Within DFT-LDA, lonsdaleite (carbon) (initial structure: lonsdaleite) is found to have an energy relative to the diamond structure of 25.14 meV/atom.